{"compound": "amorphous SiO2 with 4.1 OH/nm²", "system": "band of the Si-O stretch of OH bonded to Si (mixed with the bend of OH bonded to Si; motion of the slab's own bonds; one mode per cell) at the reacting site after the step O-H* + SiCl4 → O-SiCl3* + HCl, 1.5 nm² cell", "method": "GGA-PBEsol", "remark": "such values missed their lab check in r2SCAN+rVV10; one small patch, and a learned potential made the glass; the product may have lower forms", "harmonic frequency [cm⁻¹]": 887}
{"compound": "adsorbate-free Si(001)-(2x1)", "system": "band of the antisymmetric Ge-H stretch of GeH2 bonded to Ge and Si (one mode per cell) at the reacting site after the step Ge2H6(g) → Ge2H5* + H* (at neighbouring atoms of two dimers in one row (bare Si and bare Si)), 2.4 nm² cell", "method": "r2SCAN+rVV10", "remark": "the product may have lower forms", "harmonic frequency [cm⁻¹]": 2147, "anharmonic wavenumber estimated from a Morse potential [cm⁻¹]": 2069, "harmonic vibrational frequency upon H-to-D isotopic substitution [cm⁻¹]": 1530}
{"compound": "monoclinic hafnia", "space_group": "P21/c", "system": "Si–vacancy complex (Si_{Hf}–V_{Hf}), charge -4, C1 symmetry, local vibrational mode: the highest of 3", "method": "r²SCAN", "remark": "its lab check passed, but had no case like this", "harmonic vibrational frequency [cm⁻¹]": 1106, "harmonic wavenumber for ²⁸Si → ³⁰Si isotopic substitution at the Si atom of the defect [cm⁻¹]": 1092, "ω_harm (¹⁶O→¹⁸O, one O at 1.58 Å from defect Si) [cm⁻¹]": 1085}
{"compound": "β-Si3N4(0001) with 6.0 NH2/nm² and 6.0 NH/nm²", "system": "band of the C-O stretch of CO bonded to Mo (the higher in wavenumber of 2 such; one mode per cell) at the reacting site after the step Mo(CO)6 → Mo(CO)5* + CO, 1.5 nm² cell", "method": "GGA-PBEsol", "remark": "such values missed their lab check in r2SCAN+rVV10; the product may have lower forms", "harmonic frequency [cm⁻¹]": 2083}